At the PBEsol+SOC level, the (100) surface plane of NpRu$_{2}$Si$_{2}$ [I4/mmm] (4.1 Å film) (remark: doubtful: differences from other cells or methods may come from unequal k-meshes, smearings or other settings) shows an E$_{surf}$ of 2.3 J m-2.